When Y2NiGe in P21/m is calculated with DFT-r2SCAN, the volume is 21.7 Å³/atom.

When SrRhPdSn2 in P4/nmm is calculated with DFT-r2SCAN, the volume is 22.6 Å³/atom.